| crystal | symmetry | system | theory | remark | result |
|---|---|---|---|---|---|
| a-InGaZnO4 model prepared by cooling at 270 K/ps | - | Ga atom (neighbours O at 1.79, 1.89, 1.94, 2.06 and 2.11 Å; nearest metal Ga at 2.97 Å; 2.51 Å from the defect) at interstitial H (charge +1; as a hydroxyl; nearest metals Ga at 2.5 Å, Ga at 2.6 Å, Ga at 2.7 Å, In at 2.8 Å and Zn at 2.8 Å) | LAK ΔSCF on r2SCAN geometries | not checked against measurements; a learned potential made the glass; without the cell's charged background, about 0.2 eV higher per unit of positive charge | core-level Ga 2p binding-energy shift (relative to its element's mean in the defect-free film) 0.34 eV |
| α-cristobalite SiO2(101) with 4.9 Q3 silanols (single Si-OH) per nm² | - | reaction O-H* + RuCpEt(CO)2 → O-Ru(C5H5)(CO)2* + C2H6 (first ligand exchange), slab model with a 1.63 nm² lateral cell | ωB97M-V//r2SCAN+rVV10 | not checked against measurements | adsorption energy before reaction (negative if bound) -0.74 eV; reaction energy (from the separated reactants to the separated products) -0.82 eV; reaction energy (from the separated reactants to the separated products, at the best site found) -0.88 eV; reaction energy (from the separated reactants to the adsorbed products, before desorption) -1.06 eV; desorption energy of the gaseous product 0.24 eV |
| surface dissociation step HCO* + * → CO* + H* on N/Ti-terminated TiN(100) | - | - | harmonic transition-state theory on rev-vdW-DF2 | this method missed its lab check on barriers | log10 of the forward rate constant in s⁻¹ (200 °C) 9.1; log10 of the forward rate constant in s⁻¹ (300 °C) 10.0; log10 of the forward rate constant in s⁻¹ (400 °C) 10.7; log10 of the backward rate constant in s⁻¹ (300 °C, per site at unit coverages) 10.4 |
| α-Al2O3 | - | Br_O center, total magnetic moment 1 μB for q = +2 and 0 μB for q = +1, metastable configuration at q = +1 | HSE06 | one charge is never the lowest (negative U); such barriers missed their lab check, and real ones can be far lower | classical capture barrier from the configuration-coordinate curves (hole capture at charge +1) 0.00 eV; Marcus capture barrier (hole capture at charge +1) 0.01 eV |
| α-Ga2O3 | R-3c | Fe_Ga center | DD-RSH-CAM | the carriers may be the host's own; a charge may not be stable; a further charge may be stable; this method missed its lab check | highest stable charge 3 e |
| amorphous form of GaF3 | - | reaction Ga* + 3 F* + 3 Hacac(g) → Ga vacancy + Ga(acac)3(g) + 3 HF(g) at a top Ga atom (originally bonded to 5 F), periodic surface cell, 1.39 nm² in area | RPBE//r2SCAN+rVV10 | r2SCAN+rVV10 missed its lab check on which materials etch; one site of one small amorphous model | overall reaction energy per atom removed 1.52 eV |
| oxygen vacancy in amorphous Ga–Zn–O (Ga:Zn = 5:1) | - | 174-atom model no. 3, EF = E_CBM, chemical potential from ½O2 | HSE06 | a learned potential made the glass; not checked against measurements | formation energy at the most stable site (charge 0) 2.58 eV |
| cubic Ca4Rh3H12 | Im-3m | after r2SCAN structural relaxation | r2SCAN + spin-orbit coupling | - | product ρλ of resistivity and mean free path (constant mean free path) 18.6 ×10⁻¹⁶ Ω m² |
| amorphous InZnO_x (In/Zn = 1/3) | - | Zn atom (neighbours O at 1.96, 1.99 and 2.01 Å; H at 1.78 Å; nearest metal Zn at 2.80 Å; 1.78 Å from the defect) at an O vacancy holding one H (charge +1; as H on metal; the missing O was bonded to 1 In and 3 Zn; nearest metals In at 1.9 Å, Zn at 2.0 Å, Zn at 2.0 Å, Zn at 2.3 Å and Zn at 3.4 Å) | HSE06 ΔSCF on r2SCAN geometries | not checked against measurements; a learned potential made the glass; includes a lasting rearrangement of the glass; without the cell's charged background, about 0.2 eV higher per unit of positive charge | core-level Zn 2p binding-energy shift (relative to its element's mean in the defect-free film) 0.42 eV |
| non-crystalline In–Ga–Zn oxide with [In]:[Ga]:[Zn] = 1:3:6 | - | O atom (bonded to 1 Ga and 3 Zn; 3.77 Å from the defect) at an O vacancy holding two H (charge +2; as one H on metal and a hydroxyl; the missing O was bonded to 1 Ga and 3 Zn; nearest metals Ga at 1.7 Å, Zn at 2.0 Å, Zn at 2.1 Å, Zn at 2.4 Å and Ga at 3.3 Å) | r2SCAN | such values missed their lab check; a learned potential made the glass; includes a lasting rearrangement of the glass | quadrupole coupling C_Q of ¹⁷O 4.29 MHz; field-gradient asymmetry η 0.51 |
| MoOCl4 + N2H4 → MoO(NH2NH)Cl3 + HCl (gas-phase protonolysis) | - | - | CCSD(T)//ωB97X-D3(BJ) | the same calculation in ωB97M-V missed its lab check on activation energies; its basis overbinds saddles with such heavy atoms, so the barrier is probably too low | activation enthalpy at 298 K (from separated reactants, singlet path) -43.4 kJ/mol |
| conversion of the ring species cyclo[C(CH2CH3)(O)CCHCHCHCH]* to cyclo[C(CH2CH3)(O)CCCHCHCH]* with release of H* onto Mo(321) | - | - | r2SCAN+rVV10//rev-vdW-DF2 | not checked against measurements | reaction energy (each species adsorbed separately) -0.81 eV |